Q: What does MACE-MPA-0 (machine-learned potential) give for a Zr_Np center in yttrium neptunium antimonide YNpSb2 (space group P4/mmm) (1 in 8)?
A: The substitutional energy is -0.81 eV.

Q: What does r2SCAN+SOC give for Hf substituting for Nb in Nb3Rh (space group Pm-3n) (1 in 24)?
A: The substitutional energy is -0.19 eV.

Q: What does r²SCAN give for P substituting for Ti in CaTi2O4 (space group Cmcm) (8.33% P)?
A: The density of electronic states g(E) within roughly 0.4 eV on either side of the Fermi level is 0.430 states/eV per atom.

Q: What does GGA-PBEsol give for Cr3Si-type Nb3Al?
A: The density of electronic states g(E) within roughly 0.4 eV on either side of the Fermi level is 1.280 states/eV per atom.

Q: What does HSE give for a (0 1 0)-oriented surface of scandium telluride Sc2Te3 (space group C2/c) (6.1 Å film)?
A: The computed energy gap is 1.68 eV.

Q: What does PET-OMat-S (machine-learned potential) give for intermetallic Fe2Co2PtNi (space group P-3m1)?
A: The bulk modulus B0 is 186 GPa.

Q: What does r²SCAN give for the (10-10) surface of BaAuO2 (space group R-3m) (10.9 Å film)?
A: The ⟨dNN⟩ is 2.071 Å, the separation of the film's two opposite outermost atomic planes is 9.939 Å and the minimum nearest-neighbour distance is 1.839 Å.

Q: What does vdW-DF-cx give for a (10-10)-oriented surface of intermetallic MgPdGa (space group P-62m) (21.3 Å film) (remark: doubtful: it includes the strain energy of another functional's geometry)?
A: The γ_surf is 1.36 J m⁻².

Q: What does MACE-MPA-0 (machine-learned potential) give for a V_Cu^{0} center (site 1 of 3) in intermetallic Ag4Cu3 (space group R3m) (28-atom cell, Ag-rich)?
A: The formation enthalpy is 0.80 eV.

Q: What does GGA-PBEsol give for Zr3Te2Se (space group Cmcm)?
A: The formation energy per atom is -1.06 eV atom⁻¹.

Q: What does r²SCAN give for a V_Zn^{0} center (next to 2 Ag and 10 Zn) in intermetallic AgZn5 (space group P-62m) (36-atom cell)?
A: The average displacement of first-nearest-neighbor atoms away from the defect site is -0.054 Å and the maximum displacement of a host atom from its unrelaxed position is 0.081 Å.

Task: estimate the GGA-PBEsol result for intermetallic RuNi2Cu2Al5 (space group Amm2).
Answer: bulk modulus B0 166 GPa

Task: estimate the GGA-PBEsol result for a (1 0 0)-oriented surface of copper iron antimonide CuFeSb (space group P4/nmm) (3.8 Å film).
Answer: magnetization M 0.79 μB per atom

Task: estimate the HSE result for a (1 0 1)-oriented surface of intermetallic Sr2Pd (space group I4/mcm) (12.7 Å film) (remark: doubtful: it includes the strain energy of another functional's geometry).
Answer: γ_surf 0.45 J m⁻²

Task: estimate the GGA-PBEsol result for a V_As^{0} center (site 7 of 7) in Ga4Al4As7Sb (space group Cm) (32-atom cell, from the pure elements).
Answer: formation enthalpy 3.27 eV

Task: estimate the r²SCAN result for In4Bi3 (space group R-3).
Answer: density of electronic states g(E) within roughly 0.4 eV on either side of the Fermi level 0.435 states/eV per atom

Task: estimate the PET-MAD-S 1.6 (machine-learned potential) result for HfZrPt2AlBi (space group I-4).
Answer: polycrystalline shear wave velocity 2.025 km/s and Debye temperature from elastic constants 244.0 K

Task: estimate the r²SCAN result for SiC (space group Cmc21).
Answer: hole eff. mass (directional harmonic avg.) 0.599 m0
Measurements on SiC (6H, P63mc) find a hole mass of 1 m_e (p-type, Hall measurements).

Task: estimate the GGA-PBEsol result for a (1 0 1)-oriented surface of intermetallic Hf3FeRh2 (space group P4/mmm) (11.9 Å film).
Answer: work function Φ 3.71 eV

Q: What does WC give for a (1 0 0)-oriented surface of intermetallic Pd4Au3Al (space group I4/mmm) (8.2 Å film)?
A: The work function Φ is 4.95 eV.

Task: estimate the PET-MAD-S 1.6 (machine-learned potential) result for intermetallic Ba2CuZn7 (space group P-4m2) (remark: doubtful: it relaxed to a cell whose proportions differ from the given one's by over 8%).
Answer: shear modulus (VRH average) 18.62 GPa, Young's modulus (Voigt–Reuss–Hill average) 49.11 GPa, elastic stiffness coefficient c11 87.83 GPa, elastic stiffness coefficient c12 14.62 GPa, elastic stiffness coefficient c13 36.66 GPa and elastic stiffness coefficient c33 56.04 GPa

Task: estimate the GGA-PBEsol result for a Fe_Hf center in hafnium oxide HfO2 (space group P42/nmc) (25% Fe) (remark: doubtful).
Answer: computed largest Eg near the Fermi energy 1.427 eV
In experiments on undoped HfO2 (phase not stated), the band gap is 5.8 eV.

Q: What does PET-MAD-S 1.6 (machine-learned potential) give for a V_Zr^{0} center in zirconium nitride Zr3N2 (space group R-3c) (30-atom cell, N-rich)?
A: The formation enthalpy is 1.44 eV.

Q: What does GGA-PBEsol give for fcc Zr?
A: The density of electronic states g(E) within roughly 0.2 eV on either side of the Fermi level is 1.426 states/eV per atom and the mean magnitude of the group velocity on the Fermi surface is 5.069 10⁵ m/s.

Task: estimate the PET-OMat-S (machine-learned potential) result for Cu substituting for W in D019 WIr3 (space group P63/mmc) (1 in 6).
Answer: substitutional energy 1.50 eV

Task: estimate the r2SCAN+SOC result for a N_i^{0} center in intermetallic TiPdIn (space group P63/mmc) (36-atom cell, from the pure elements) (remark: doubtful: it includes the strain energy of another functional's geometry).
Answer: formation enthalpy 0.03 eV

Q: What does PET-OMAD-S (machine-learned potential) give for a (11-20)-oriented surface of Ga3AlN2P2 (space group R3m) (5.3 Å film)?
A: The γ_surf is 0.82 J m⁻².

Q: What does GGA-PBEsol give for a V_U^{0} center in uranium iron boride UFe3B2 (space group P6/mmm) (36-atom cell) (remark: doubtful)?
A: The density of electronic states g(E) within roughly 0.4 eV on either side of the Fermi level is 0.961 states/eV per atom, the total magnetization of the cell is 0.887 μ_B and the largest atomic spin magnetic moment is 0.683 μ_B.

Q: What does r2SCAN+SOC give for a neutral Au-on-Cu antisite in ZrAuCu4 (space group F-43m) (24-atom cell)?
A: The density of electronic states g(E) within roughly 0.4 eV on either side of the Fermi level is 0.427 states/eV per atom.

Q: What does r²SCAN give for intermetallic La2Ir2Au (space group P2/m)?
A: The bulk modulus B0 is 97 GPa.

Task: estimate the PET-OMAD-S (machine-learned potential) result for Ba2Ir2BGe2 (space group C2/m) (remark: without LO-TO splitting).
Answer: highest optical phonon frequency at Γ 856 1/cm

Task: estimate the DFT-LDA result for the indium gallium nitride In4GaN5 (space group I4/m) (remark: doubtful: it includes the strain energy of another functional's geometry).
Answer: formation energy per atom -0.25 eV atom⁻¹